- NiAl(110) with 1.1 F per nm² on its terrace, etch step *NiF + *F → NiF2(g) (the Ni is an adatom, and takes F from the terrace), 0.92 nm² cell: r2SCAN+rVV10 (remark: the saddle may be that of another motion) r(Ni-F) at the TS, bond formed 2.84 Å, Al-F separation at the saddle point (bond broken in the reaction) 1.70 Å, lower bound on the magnitude of the transition-state imaginary frequency 56 cm-1